Computed values

crystal; space group; functional; cell volume per atom [Å³/atom]
cubic Ta₇Ni; No. 200; r²SCAN; 17.4
monoclinic BaSiSe₃; No. 12; r²SCAN; 29.2